Computed values

We ran r2SCAN meta-GGA on Li4Ag4SeS3 (Cm) and found that its average bond length from S to its 7 closest atoms is 2.512 Å and its average bond length from Se to its 7 closest atoms is 2.606 Å.